Computed values

Formula & Symmetry & System & Method & Remark & Result \\
\hline
beta-Ga$_{2}$O$_{3}$ & - & zinc–silicon complex (ZnGa–SiGa) & DFT-HSE06 & - & binding energy E$_{b}$ for Fermi level at the host's own trapped hole's level (energy released on pairing) -0.14 eV; binding energy E$_{b}$ for E$_{F}$ = E$_{v}$ + E$_{g}$/2 (energy released on pairing) 0.55 eV; binding energy E$_{b}$ for n-type limit, E$_{F}$ = E$_{c}$ (energy released on pairing) 0.55 eV; binding energy E$_{b}$ for neutral defects (energy released on pairing) 3.75 eV \\
β-Si3N4 & P63/m & B on Si's site next to a vacancy of N & DFT-HSE06 & - & binding energy E$_{b}$ for B$_{\mathrm{Si}}$′ + Vac$_{\mathrm{N}}^{•••}$ → (B$_{\mathrm{Si}}$-Vac$_{\mathrm{N}}$)$^{••}$ (energy released on pairing) 4.06 eV; binding energy E$_{b}$ for B$_{\mathrm{Si}}$′ + Vac$_{\mathrm{N}}^{•}$ → (B$_{\mathrm{Si}}$-Vac$_{\mathrm{N}}$)$^{×}$ (energy released on pairing) 2.85 eV \\
anatase TiO2 & I41/amd & N on O's site next to interstitial H & DFT-r2SCAN & - & binding energy E$_{b}$ for N$_{\mathrm{O}}$′ + H$_{\mathrm{i}}^{•}$ → (N$_{\mathrm{O}}$-H$_{\mathrm{i}}$)$^{×}$ (energy released on pairing) 0.55 eV \\
monoclinic HfO$_{2}$ & - & nitrogen–carbon complex (NO–CO) & PBE0 & C_O–N_O(+7) may not be converged; the host may rearrange around C_O(+6); C_O(+6) may not be converged; a level of C_O–N_O may be missing & binding energy E$_{b}$ for C$_{\mathrm{O}}^{••••••}$ + N$_{\mathrm{O}}^{•}$ → (C$_{\mathrm{O}}$-N$_{\mathrm{O}}$)$^{•••••••}$ (energy released on pairing) 0.34 eV \\